DFT results

At the r2SCAN level, Sr2FeNbO6 (P4/mmm) (on the lattice of Sr2AlNbO6) shows a computed electronic band gap of 0.00 eV. Experiment gives unstrained Sr2FeNbO6 (cubic double perovskite, Fm-3m) a band gap of 2.06 eV.
According to PBEsol, Zr₃Hf₃N₄O₆ (Cm) (remark: doubtful) has a directionally averaged hole effective mass (harmonic mean) of 1.343 m0.
At the r2SCAN level, SnAuAgLi (F4̄3m) shows a mass density of 9.931 g/cc, an avg. NN distance rNN of 2.859 Å, an a-axis lattice constant of 6.603 Å and an average distance from the Ag site to its 8 nearest neighbors of 2.859 Å.
According to HSEsol, lead(II) oxide (PbO) (Pmn2₁) has a computed electronic band gap of 2.45 eV. Experiment gives PbO (phase not stated) a band gap of 2.8 eV.